{"compound": "monoclinic HfO2", "system": "complex of a substitutional In impurity at the Hf site and a substitutional Zr impurity at the Hf site, charge 0, spin 1/2, about C1 symmetry, nucleus: Hf with 7 O at 2.05 to 2.24 Å, 2.11 Å from the atom with the most spin", "method": "HSE06", "remark": "the isotropic part lacks core polarization", "smallest-magnitude principal value of the ¹⁷⁷Hf hyperfine tensor [MHz]": -15.0, "intermediate-magnitude principal value of the ¹⁷⁷Hf hyperfine tensor [MHz]": -15.5, "largest-magnitude principal value of the ¹⁷⁷Hf hyperfine tensor [MHz]": -17.2}